{"compound": "CaYRhGa", "space_group": "Amm2, orthorhombic", "system": "(010) surface, film thickness 8.1 Å", "method": "DFT-HSE06", "near-Fermi-level density of states (DOS, window half-width ≈ 0.2 eV) [states/eV per atom]": 0.475}
{"compound": "Sc₄RuAg₃", "space_group": "P4/mmm, tetragonal", "system": "(110) surface, film thickness 11.5 Å", "method": "DFT-HSE06", "near-Fermi-level density of states (DOS, window half-width ≈ 0.2 eV) [states/eV per atom]": 0.579}
{"compound": "BaRu₂Ge₂", "space_group": "Fddd, orthorhombic", "system": "(100) surface, film thickness 7.9 Å", "method": "DFT-HSE06", "near-Fermi-level density of states (DOS, window half-width ≈ 0.2 eV) [states/eV per atom]": 0.334}
{"compound": "Nb₄CrN₅", "space_group": "I4/m, tetragonal", "system": "(100) surface, film thickness 13.7 Å", "method": "DFT-r2SCAN", "near-Fermi-level density of states (DOS, window half-width ≈ 0.2 eV) [states/eV per atom]": 0.342, "spin polarisation in the vicinity of the Fermi level [%]": 3.28}
{"compound": "ordered Zr₀.₅Ti₀.₅Te₂", "space_group": "C2/m, monoclinic", "system": "ultrathin sheet, 1L nanosheet", "method": "DFT (LDA)", "remark": "doubtful", "near-Fermi-level density of states (DOS, window half-width ≈ 0.2 eV) [states/eV per atom]": 0.356}
{"compound": "Ti₂Cr", "space_group": "I4/mmm, tetragonal", "system": "(101) surface, film thickness 8.7 Å", "method": "DFT (LDA)", "near-Fermi-level density of states (DOS, window half-width ≈ 0.2 eV) [states/eV per atom]": 1.707}
{"compound": "VZnGa₂", "system": "(100)-oriented film, ≈9 Å thick, V → Nb substitution at the outermost V sites", "method": "vdW-DF-C09", "near-Fermi-level density of states (DOS, window half-width ≈ 0.2 eV) [states/eV per atom]": 0.738, "spin polarisation in the vicinity of the Fermi level [%]": 0.39, "highest spin magnetic moment among all atomic sites [μB]": 0.254}
{"compound": "CoSn2", "space_group": "I4/mcm", "system": "(101) surface, 4.1 Å film", "method": "DFT-PBEsol", "near-Fermi-level density of states (DOS, window half-width ≈ 0.2 eV) [states/eV per atom]": 0.921, "spin polarisation in the vicinity of the Fermi level [%]": -37.67, "highest spin magnetic moment among all atomic sites [μB]": 0.510}
{"compound": "ZrTe₂", "space_group": "R3̄m, rhombohedral", "system": "ultrathin sheet, 1L nanosheet", "method": "HSEsol+SOC", "near-Fermi-level density of states (DOS, window half-width ≈ 0.2 eV) [states/eV per atom]": 0.218}
{"compound": "NbMnIrAl", "space_group": "F4̄3m, cubic", "method": "DFT-r2SCAN", "near-Fermi-level density of states (DOS, window half-width ≈ 0.2 eV) [states/eV per atom]": 0.041, "VRH shear modulus G [GPa]": 129.2, "Young's modulus (Voigt–Reuss–Hill average) [GPa]": 328.9, "C11 [GPa]": 406.9, "C12 [GPa]": 159.0, "C44 [GPa]": 132.8}
{"compound": "HfAs", "space_group": "Cmcm, orthorhombic", "system": "(001) surface, film thickness 4.4 Å", "method": "DFT-r2SCAN", "near-Fermi-level density of states (DOS, window half-width ≈ 0.2 eV) [states/eV per atom]": 0.384}
{"compound": "Y₃Se₂", "space_group": "R3̄c, rhombohedral", "method": "r²SCAN+D3(BJ)-ATM", "near-Fermi-level density of states (DOS, window half-width ≈ 0.2 eV) [states/eV per atom]": 0.755}
{"compound": "La₅Cu₄Zn", "space_group": "P4/mmm, tetragonal", "system": "(110) surface, film thickness 10.2 Å", "method": "r²SCAN+D4", "near-Fermi-level density of states (DOS, window half-width ≈ 0.2 eV) [states/eV per atom]": 0.962}
{"compound": "MoCo₂Pt", "space_group": "I4̄m2, tetragonal", "method": "DFT-PBEsol", "near-Fermi-level density of states (DOS, window half-width ≈ 0.2 eV) [states/eV per atom]": 1.075, "average Fermi velocity [10⁵ m/s]": 2.561, "spin polarisation in the vicinity of the Fermi level [%]": -31.85, "VRH shear modulus G [GPa]": 130.2, "Young's modulus (Voigt–Reuss–Hill average) [GPa]": 338.1, "C11 [GPa]": 379.0}
{"compound": "CaMnSb₂", "space_group": "P4/nmm, tetragonal", "system": "(100) surface, film thickness 8.6 Å", "method": "mBEEF", "remark": "not the ground state", "near-Fermi-level density of states (DOS, window half-width ≈ 0.2 eV) [states/eV per atom]": 0.493, "spin polarisation in the vicinity of the Fermi level [%]": 40.41, "highest spin magnetic moment among all atomic sites [μB]": 3.542}
{"compound": "Fe₂PtAu", "space_group": "P4/mmm, tetragonal", "system": "(110) surface, film thickness 7.6 Å", "method": "DFT (LDA)", "near-Fermi-level density of states (DOS, window half-width ≈ 0.2 eV) [states/eV per atom]": 0.911, "spin polarisation in the vicinity of the Fermi level [%]": -53.68, "highest spin magnetic moment among all atomic sites [μB]": 3.003}
{"compound": "Sc₂PTe₂", "space_group": "R3̄m, rhombohedral", "system": "ultrathin sheet, 2-layer slab", "method": "vdW-DF-C09", "near-Fermi-level density of states (DOS, window half-width ≈ 0.2 eV) [states/eV per atom]": 0.510}
{"compound": "Ti2CSb", "space_group": "R-3m", "method": "vdW-DF-cx", "near-Fermi-level density of states (DOS, window half-width ≈ 0.2 eV) [states/eV per atom]": 0.875, "average Fermi velocity [10⁵ m/s]": 3.671}
{"compound": "Mg₂Pd₃As₂", "space_group": "C2/m, monoclinic", "system": "(010) surface, film thickness 9.2 Å", "method": "DFT-PBEsol", "near-Fermi-level density of states (DOS, window half-width ≈ 0.2 eV) [states/eV per atom]": 0.451}
{"compound": "Mn₄CoAl₅", "space_group": "P4/mmm, tetragonal", "system": "(110) surface, film thickness 7.8 Å", "method": "DFT-HSE06", "near-Fermi-level density of states (DOS, window half-width ≈ 0.2 eV) [states/eV per atom]": 0.272, "highest spin magnetic moment among all atomic sites [μB]": 4.109}
{"compound": "LaFeSi₂", "space_group": "Cmcm, orthorhombic", "system": "(001) surface, film thickness 10.0 Å", "method": "HSE12s", "near-Fermi-level density of states (DOS, window half-width ≈ 0.2 eV) [states/eV per atom]": 0.291, "spin polarisation in the vicinity of the Fermi level [%]": 33.65, "highest spin magnetic moment among all atomic sites [μB]": 3.055}
{"compound": "YMnSiN", "system": "(100)-oriented film, about 7 Å thick, orientation given in the ordered crystal's axes, with nickel in place of the outermost manganese", "method": "DFT (LDA)", "near-Fermi-level density of states (DOS, window half-width ≈ 0.2 eV) [states/eV per atom]": 0.377, "spin polarisation in the vicinity of the Fermi level [%]": 13.38, "highest spin magnetic moment among all atomic sites [μB]": 1.690}
{"compound": "TaNb2Ru5", "space_group": "Pbam", "system": "(100) surface, 8.1 Å film", "method": "DFT-HSE06", "near-Fermi-level density of states (DOS, window half-width ≈ 0.2 eV) [states/eV per atom]": 0.438}
{"compound": "Ca₂RhGeSn", "space_group": "C2/m, monoclinic", "system": "(010) surface, film thickness 6.6 Å", "method": "DFT-r2SCAN", "near-Fermi-level density of states (DOS, window half-width ≈ 0.2 eV) [states/eV per atom]": 0.580}
{"compound": "hcp Ba", "space_group": "P6₃/mmc, hexagonal", "system": "(0001) surface, film thickness 3.6 Å", "method": "DFT (LDA)", "near-Fermi-level density of states (DOS, window half-width ≈ 0.2 eV) [states/eV per atom]": 4.005}
{"compound": "HfPd₂P₂", "space_group": "P3̄m1, trigonal", "system": "(112̄0) surface, film thickness 5.8 Å", "method": "DFT-HSE06", "near-Fermi-level density of states (DOS, window half-width ≈ 0.2 eV) [states/eV per atom]": 0.263}
{"compound": "NbW₃Mo", "space_group": "Fmm2, orthorhombic", "system": "(010) surface, film thickness 6.7 Å", "method": "rev-vdW-DF2", "near-Fermi-level density of states (DOS, window half-width ≈ 0.2 eV) [states/eV per atom]": 0.986}
{"compound": "Ag₂CuSnSe₄", "space_group": "I4̄2m, tetragonal", "system": "(100) surface, film thickness 8.5 Å", "method": "DFT-r2SCAN", "near-Fermi-level density of states (DOS, window half-width ≈ 0.2 eV) [states/eV per atom]": 0.456}
{"compound": "CuAlSe₂", "space_group": "R3m, rhombohedral", "method": "DFT-PBEsol", "near-Fermi-level density of states (DOS, window half-width ≈ 0.2 eV) [states/eV per atom]": 0.093}
{"compound": "Y₅Bi₄Se", "space_group": "I4/m, tetragonal", "system": "(100) surface, film thickness 19.4 Å", "method": "DFT-r2SCAN", "remark": "doubtful", "near-Fermi-level density of states (DOS, window half-width ≈ 0.2 eV) [states/eV per atom]": 0.304}
{"compound": "Hf₂Zr₂VN₅", "space_group": "C2/m, monoclinic", "system": "(100) surface, film thickness 13.7 Å", "method": "HISS", "near-Fermi-level density of states (DOS, window half-width ≈ 0.2 eV) [states/eV per atom]": 0.126, "spin polarisation in the vicinity of the Fermi level [%]": -32.51, "highest spin magnetic moment among all atomic sites [μB]": 2.187}
{"compound": "Ca₃Y", "space_group": "P4/nmm, tetragonal", "system": "(101) surface, film thickness 11.1 Å", "method": "HISS", "near-Fermi-level density of states (DOS, window half-width ≈ 0.2 eV) [states/eV per atom]": 1.032}